Calculations on In0.5625Al0.4375P/Al0.6875Ga0.3125As on GaAs(001) with HSE06+SOC yield a conduction band offset of Al0.6875Ga0.3125As with respect to In0.5625Al0.4375P of 0.076 eV, a valence band offset of In0.5625Al0.4375P with respect to Al0.6875Ga0.3125As of -0.325 eV, a theoretical band gap Eg of In0.5625Al0.4375P of 2.203 eV and a theoretical band gap Eg of Al0.6875Ga0.3125As of 1.954 eV. Calculations on the interface between CuZn(110) and FeSi-type cobalt monosilicide (001) with r2SCAN+rVV10 yield a W_sep of 2.88 J/m2, a min(W_sep, 2γ_metal) of 2.88 J/m2, an equilibrium contact angle of 39 deg and an interface distance d_int of 1.81 Å. Calculations on the cadmium sulfide (0001)/iridium oxide interface with DFT-r2SCAN yield an areal energy density of the interface of 0.20 J/m2. Calculations on trigonal BaMg2Bi2(10-11) covered by orthorhombic Li2PdO2(001) with r2SCAN+rVV10 yield a W_sep of 0.72 J/m2, a shortest interatomic distance across the interface of 2.03 Å and a potential step due to the interface dipole of -1.14 eV.